Calculated properties

Formula, Symmetry, Case, Functional, Remark, Workfunction [eV]
Sc3Ru2IrAl3, #189, "(10-10) slab, 5.9 Å film", rev-vdW-DF2, -, 3.85
MgScCu2, #194, "(10-10) slab, 7.6 Å film", DFT-HSE06, -, 3.68
Ti5Ru4Al, #123, "(110) slab, 4.3 Å film", DFT-HSE06, -, 4.37
Ta2RuPt, #12, "(001) slab, 9.7 Å film", DFT-PBEsol, -, 4.38
Pd6CuAl2, #69, "(100) slab, 6.0 Å film", HSE12s, -, 4.64
BaPt2Zn4, #136, "(100) slab, 11.8 Å film", DFT-HSE06, -, 3.72
Ni3Ge, -, "(100)-oriented slab, about 9 Å thick, with Pd for the outermost Ni", DFT-HSE06, -, 4.83
CrB-type YGe, Cmcm, "(110) surface, 15.8 Å film", optB88-vdW, -, 2.64
Ti2Ni2GeSi, #26, "(010) slab, 14.0 Å film", DFT-r2SCAN, -, 3.92
BaAg2BSe4, #121, "(100) slab, 13.6 Å film", DFT (LDA), -, 5.28
Au5CuSn6, #162, "(10-10) slab, 19.3 Å film", optPBE-vdW, -, 4.60
Ru3Ir2Co, #164, "(10-10) slab, 6.9 Å film", BEEF-vdW, doubtful, 5.05
HfZrNb2Si2, #107, "(100) slab, 5.7 Å film", vdW-DF3-opt1, -, 4.15
TiPdGe, #187, "(11-20) slab, 6.4 Å film", DFT (LDA), -, 4.64
Ta3Mo, #51, "(100) slab, 6.9 Å film", optPBE-vdW, -, 4.87
Ag6Al, R-3, "(0001) surface, 7.0 Å film", MVS, -, 4.54